| Formula | Case | Theory | Remark | d_min(O_ads-Ru_surf) [Å] |
|---|---|---|---|---|
| adsorbed atomic oxygen on (0001)-oriented Ru bearing a complete hydrogen adlayer in fcc hollows | coverage 0.99 per nm² | vdW-DF2 | at best metastable, as a reacted form is lower in r2SCAN+rVV10; a bond of the surface opens | 2.02 |